{"compound": "Nb4AsP3", "space_group": "Pc", "system": "neutral As-on-P antisite (site 1 of 3), 32-atom cell, from the pure elements", "method": "GGA-PBEsol", "ΔE_f [eV]": 0.78}
{"compound": "Zr3Ti2Ag", "space_group": "P4/mmm", "method": "PBEsol+SOC", "computed band gap [eV]": 0.00}